Compound  Symmetry  Case  Theory  Remark  Result  experiment
monoclinic Bi3AsSe3  P21/m, No. 11  -  DFT-PBEsol  -  VRH shear modulus G 20.57 GPa; E_VRH 52.29 GPa; Hill-averaged Poisson ratio 0.271; polycrystalline longitudinal sound velocity 2.912 km s⁻¹; polycrystalline transverse sound velocity 1.631 km s⁻¹; Debye temperature from elastic constants 176.3 K  -
trigonal Hf4SSe6Te  P3m1, No. 156  neutral Se vacancy (V_Se) (site 1 of 6), simulation box of 36 atoms  rVV10  -  electronic DOS in a window of about ±0.4 eV centered on the Fermi energy 0.330 states/eV per atom  -
rhombohedral Ti2Au2C  R-3m, No. 166  -  mBEEF  doubtful: it includes the strain energy of another functional's geometry  enthalpy of formation -0.62 eV/atom  -
cubic Li9NS3  Pm-3m, No. 221  substitutional Co on the Li site (Co_Li) (8-fold site), 1 out of 36  DFT-PBEsol  -  net spin magnetic moment per cell 2 μ_B; largest atomic spin magnetic moment 1.624 μ_B  -
orthorhombic BaAuSn  Imm2, No. 44  neutral O interstitial defect (O_i), pure-element reservoirs, 24-atom supercell  SevenNet-l3i5 (machine-learned potential)  -  formation energy E_f -2.74 eV  -
Sc2ZrNiCu2Al3  Amm2  -  DFT-PBEsol  -  B0 119 GPa  -
cubic MgGa12  Im-3, No. 204  -  DFT-PBEsol  -  average volume per atom 17.9 Å3/atom  -
tetragonal Hf3Zr2N5  I4/mmm, No. 139  substitutional C on the N site (C_N) (next to 1 Hf and 5 Zr), 1 out of 25  MACE-MPA-0 (machine-learned potential)  -  energy of substitution 1.21 eV  -
ScF3  R-3c  neutral H interstitial, 32-atom cell  DFT-PBEsol  -  calculated widest gap in the density of states around EF 4.056 eV; calculated electronic gap between occupied and empty levels 4.056 eV  -
HfNiGe2  Pmn21  (100) surface, 5.8 Å film  PET-OMAD-S (machine-learned potential)  -  surface energy per unit area 1.39 J/m2  -
tetragonal MgPd2Ag  P4/mmm, No. 123  neutral Ag on the Mg site (Ag_Mg), pure-element reservoirs, 32-atom supercell  r2SCAN+rVV10+SOC  -  formation energy E_f 1.52 eV  -
orthorhombic CaAuInGa(010) surface  Cmc21, No. 36  t_film = 5.3 Å  DFT-r2SCAN  -  surface energy per unit area 0.76 J/m2  -
tetragonal MgTl2SnTe4  I-42m, No. 121  neutral Sn vacancy (V_Sn), pure-element reservoirs, 32-atom supercell  MS-B86bl  doubtful: it includes the strain energy of another functional's geometry  formation energy E_f 1.96 eV  -
hexagonal KCuTe  P-6m2, No. 187  -  DFT-PBEsol  -  B0 33 GPa  -
Y3PtZn2  P-3m1  neutral H interstitial, 36-atom cell  mBEEF  -  electronic DOS in a window of about ±0.4 eV centered on the Fermi energy 0.542 states/eV per atom  -
trigonal PdNi2InSb  P3m1, No. 156  neutral In vacancy (V_In), simulation box of 30 atoms  DFT-HSE06  -  electronic DOS in a window of about ±0.4 eV centered on the Fermi energy 0.415 states/eV per atom  -
hexagonal Sr6RhGa2  P-62m, No. 189  -  DFT-PBEsol  -  c33 43.09 GPa; c44 18.81 GPa; Hill-averaged Poisson ratio 0.300; polycrystalline longitudinal sound velocity 3.184 km s⁻¹; polycrystalline transverse sound velocity 1.701 km s⁻¹; Debye temperature from elastic constants 176.8 K  -
monoclinic Nb5TiC6(010) surface  C2/m, No. 12  t_film = 9.4 Å  DFT-HSE06  -  electronic DOS in a window of about ±0.2 eV centered on the Fermi energy 0.294 states/eV per atom  -
monoclinic Na3Mg2BiO6  C2/m, No. 12  neutral Mg vacancy (V_Mg), simulation box of 36 atoms  DFT-PBEsol  -  net spin magnetic moment per cell 2 μ_B; largest atomic spin magnetic moment 0.246 μ_B  -
Sr2PbO4-type Cd2SnO4  -  substitutional Br on the O site (Br_O) (5-fold site), 12.5% Br doping  DFT-r2SCAN  -  calculated electronic gap between occupied and empty levels 0.000 eV  -
BaNi3  R-3m  -  SevenNet-l3i5 (machine-learned potential)  -  enthalpy of formation -0.10 eV/atom  -
trigonal PtAgBi2(10-10) surface  P-3m1, No. 164  t_film = 7.7 Å  mBEEF  doubtful: it includes the strain energy of another functional's geometry  surface energy per unit area 0.55 J/m2  -
monoclinic ScIn4Ga3N8  Cm, No. 8  substitutional Cd on the In site (Cd_In) (site 2 of 4), 1 out of 8  DFT-r2SCAN  -  lattice parameter along the a axis 12.42 angstrom; b 3.380 angstrom; c-axis length 11.89 angstrom; avg. dopant–NN distance (4 neighbors) 2.209 angstrom; ΔV_atom/V_atom 0.169 %  -
orthorhombic SrHfO3  Pnma, No. 62  substitutional Ti on the Sr site (Ti_Sr), 1 out of 8  LDA+U  -  net spin magnetic moment per cell 2 μ_B; largest atomic spin magnetic moment 1.778 μ_B  -
monoclinic VMoAs4(010) surface  Cm, No. 8  t_film = 6.5 Å  DFT-r2SCAN  -  surface energy per unit area 1.46 J/m2  -
hexagonal Sc6MoAs2  P-62m, No. 189  substitutional Ta on the Sc site (Ta_Sc) (12-fold site), 1 out of 18  SevenNet-l3i5 (machine-learned potential)  -  energy of substitution 0.40 eV  -
LaMnAl11  P-1  Hg substituting for Al (next to 10 Al), 1 in 22  DFT-r2SCAN  -  lattice parameter along the a axis 5.251 angstrom; b 6.892 angstrom; c-axis length 7.108 angstrom; avg. dopant–NN distance (10 neighbors) 2.838 angstrom; ΔV_atom/V_atom 1.436 %  -
orthorhombic AgInBi  Immm, No. 71  -  PET-OMat-S (machine-learned potential)  -  enthalpy of formation 0.05 eV/atom  -
orthorhombic Ti5Ge3  Fmmm, No. 69  neutral Ti vacancy (V_Ti) (14-fold site), simulation box of 32 atoms  r2SCAN+D3(BJ)-ATM  -  electronic DOS in a window of about ±0.4 eV centered on the Fermi energy 0.935 states/eV per atom  -
trigonal Pb3Sn3S4Se2  P3m1, No. 156  neutral Pb vacancy (V_Pb) (site 1 of 3), pure-element reservoirs, 36-atom supercell  DFT-PBEsol  -  formation energy E_f 1.25 eV  -
cubic YbB6(110) surface  Pm-3m, No. 221  t_film = 8.7 Å  DFT-HSE06  4f levels left out  calculated energy gap 0.00 eV  bulk YbB6 (Pm-3m): band gap 0.3 eV (approximate, B 2p to Yb 5d)
trigonal Sn2Sb2STe4  P-3m1, No. 164  substitutional Hg on the Sb site (Hg_Sb), 1 out of 8  r2SCAN+rVV10  -  lattice parameter along the a axis 4.276 angstrom; c-axis length 17.27 angstrom; ΔV_atom/V_atom -0.783 %  -